DFT results

Formula & Symmetry & Case & Functional & Remark & Calculated band gap [eV] \\
\hline
intermetallic MnCo3 (111) & #221 & d_slab = 7.9 Å & DFT-PBEsol & doubtful & 0.00 \\